First-principles data

[HSE06//r²SCAN+rVV10] initially bare α-quartz SiO2(0001), closed by siloxane bridges, after replacing 1.4 O per nm² by 2 F each, removal of one surface atom as SiF4(g), 1.44 nm² cell (remark: not checked against measurements; an upper bound): lowest removal energy found among the sites, with any ligands supplied by the surface = 5.07 eV
[PBEsol (partly with r²SCAN force constants) + T-matrix and Boltzmann transport] zinc-blende Ge0.5Si0.5 (space group F-43m, #216), carbon atom occupying a silicon lattice site (C_{Si}), ordered model, charge q = 0, n_def = 1×10²⁰ cm⁻³ (remark: the same calculation in r2SCAN missed its lab check; the real, disordered material conducts heat much less well): mean phonon scattering rate at 0.5 THz due solely to defect-induced IFC changes = 0.0016 ns⁻¹, mean phonon scattering rate at 1 THz due solely to defect-induced IFC changes = 0.038 ns⁻¹, mean phonon scattering rate at 1.5 THz due solely to defect-induced IFC changes = 0.32 ns⁻¹, mean phonon scattering rate at 2 THz due solely to defect-induced IFC changes = 2.6 ns⁻¹, mean phonon scattering rate at 3 THz due solely to defect-induced IFC changes = 59 ns⁻¹, mean phonon scattering rate at 4 THz due solely to defect-induced IFC changes = 69 ns⁻¹
[r²SCAN + T-matrix and Boltzmann transport] diamond-cubic germanium (space group Fd-3m, #227), substitutional aluminum (Al_{Ge}), 1×10²⁰ cm⁻³ of defects in the -1 charge state, neglecting phonon-carrier scattering (remark: this method missed its lab check on dopants that give free carriers): lattice thermal conductivity κ_L at 200 K = 76.1 W/(m K), lattice thermal conductivity κ_L at 400 K = 38.6 W/(m K), lattice thermal conductivity κ_L at 600 K = 25.6 W/(m K)
[r²SCAN ΔSCF on r²SCAN+rVV10 geometries] hydroxylated monoclinic HfO2(-111) surface (2.3 terminal OH/nm², 2.3 bridging OH/nm²), surface Hf atom (bonded to 6 O and H; 1.9 Å below the adsorbate-free surface's top heavy atom; one of 2 alike) beside reacted B2H6 (rearranged), surface concentration Γ = 0.76 nm⁻² (remark: its lab check passed, but had no case like this; other products may be lower; less sure for a transition metal in a compound): Hf 4f7/2 binding energy shift relative to the substrate peak = 0.08 eV, initial-state Hf 4f7/2 chemical shift referenced to the substrate signal = 0.03 eV, final-state (screening) contribution to the Hf 4f7/2 binding energy shift from the substrate line = 0.05 eV
[optB88-vdW//rev-vdW-DF2] decomposition of adsorbed Si2H6 to adsorbed SiH3SiH2 and adsorbed H on silicon-terminated CoSi2(111) with 16.1 preadsorbed silicon atoms per square nanometer, lateral cell area: 1.12 nm² (remark: not checked against measurements): reaction energy E_rxn, non-interacting separate adsorbates = -0.93 eV
[HSE06] adsorbed Cl atom on suspended monolayer SnSe with the puckered, black-phosphorus-like structure (remark: such sites, shapes and spins missed their lab check): vertical height of Cl above the outermost atomic layer of the monolayer, charge state 0 = 2.39 Å, q_Bader(Cl), charge state 0 = -0.63 e, net spin polarization N_↑ − N_↓ in the -1 charge state = 0.0 μB, d_NN(Cl–Sn), q = -1 = 2.49 Å, vertical height of Cl above the outermost atomic layer of the monolayer, charge state -1 = 2.80 Å, q_Bader(Cl), charge state -1 = -0.70 e
[rev-vdW-DF2] MoI4* + SiCl3* -> MoI3* + SiCl3I* on Si-terminated tetragonal MoSi2 (112) (remark: this method missed its lab check; the surface itself rearranges; only an estimate, as no saddle converged): activation energy relative to the separately adsorbed reactants = 1.15 eV
[r²SCAN+rVV10] 3L-WSe2 with the stacking sequence AbA CaC AcA, registry given bottom first, anions in caps (remark: not checked against measurements): wavefunction weight on layer 2 from the bottom at the conduction band edge E_c = 51 %, wavefunction weight on layer 3 from the bottom at the conduction band edge E_c = 32 %